First-principles data

Sc$_{2}$RuNi (#225) | PET-OMAD-S (machine-learned potential) | longitudinal sound speed in the polycrystalline material: 5.403 km/s | polycrystalline shear wave velocity: 2.741 km/s | elastic-constant Debye temperature T$_{D}$: 367.0 K
Ti$_{6}$NbMo$_{2}$Ni$_{3}$ (#65) | PBEsol (remark: doubtful: it relaxed to a cell whose proportions differ from the given one's by over 8%) | longitudinal sound speed in the polycrystalline material: 5.815 km/s | polycrystalline shear wave velocity: 2.780 km/s | elastic-constant Debye temperature T$_{D}$: 382.0 K
GaAl$_{2}$As$_{2}$Sb (#8) | PBEsol | longitudinal sound speed in the polycrystalline material: 5.035 km/s | polycrystalline shear wave velocity: 2.858 km/s | elastic-constant Debye temperature T$_{D}$: 324.7 K
HfNb$_{2}$Mo$_{3}$ (#38) | PBEsol | longitudinal sound speed in the polycrystalline material: 5.246 km/s | polycrystalline shear wave velocity: 2.537 km/s | elastic-constant Debye temperature T$_{D}$: 331.5 K
RhCu$_{7}$ (#225) | PET-OMat-S (machine-learned potential) | longitudinal sound speed in the polycrystalline material: 4.918 km/s | polycrystalline shear wave velocity: 2.383 km/s | elastic-constant Debye temperature T$_{D}$: 346.3 K
Cu2Ga2Se3S (C2) | PBEsol | longitudinal sound speed in the polycrystalline material: 4.663 km/s | polycrystalline shear wave velocity: 2.447 km/s | elastic-constant Debye temperature T$_{D}$: 296.9 K
Pd$_{5}$PtCu$_{2}$ (#139) | PBEsol | longitudinal sound speed in the polycrystalline material: 4.722 km/s | polycrystalline shear wave velocity: 2.165 km/s | elastic-constant Debye temperature T$_{D}$: 302.7 K
Sc$_{4}$Pd$_{3}$PtBi$_{4}$ (#215) | PBEsol | longitudinal sound speed in the polycrystalline material: 4.043 km/s | polycrystalline shear wave velocity: 2.101 km/s | elastic-constant Debye temperature T$_{D}$: 249.3 K
Mg$_{4}$SiGeO$_{8}$ (#216) | PBEsol | longitudinal sound speed in the polycrystalline material: 9.007 km/s | polycrystalline shear wave velocity: 5.249 km/s | elastic-constant Debye temperature T$_{D}$: 811.6 K
PdZn7 (Fm-3m) | PET-OMAD-S (machine-learned potential) | longitudinal sound speed in the polycrystalline material: 3.943 km/s | polycrystalline shear wave velocity: 1.578 km/s | elastic-constant Debye temperature T$_{D}$: 222.3 K
CoPt$_{2}$Sn (#123) | PBEsol (remark: not the ground state) | longitudinal sound speed in the polycrystalline material: 4.641 km/s | polycrystalline shear wave velocity: 2.418 km/s | elastic-constant Debye temperature T$_{D}$: 327.2 K
Pd$_{9}$MgZn$_{2}$ (#164) | PBEsol | longitudinal sound speed in the polycrystalline material: 4.665 km/s | polycrystalline shear wave velocity: 2.045 km/s | elastic-constant Debye temperature T$_{D}$: 282.3 K
In$_{4}$AsP$_{3}$ (#8) | PBEsol | longitudinal sound speed in the polycrystalline material: 4.559 km/s | polycrystalline shear wave velocity: 2.459 km/s | elastic-constant Debye temperature T$_{D}$: 275.7 K
BaCdSn (#44) | PBEsol | longitudinal sound speed in the polycrystalline material: 3.230 km/s | polycrystalline shear wave velocity: 1.909 km/s | elastic-constant Debye temperature T$_{D}$: 201.4 K
W$_{3}$MoRh$_{2}$ (#42) | PBEsol | longitudinal sound speed in the polycrystalline material: 5.261 km/s | polycrystalline shear wave velocity: 2.478 km/s | elastic-constant Debye temperature T$_{D}$: 333.3 K
ZrTa3Ge2 (Fmm2) | PBEsol | longitudinal sound speed in the polycrystalline material: 5.171 km/s | polycrystalline shear wave velocity: 2.946 km/s | elastic-constant Debye temperature T$_{D}$: 378.3 K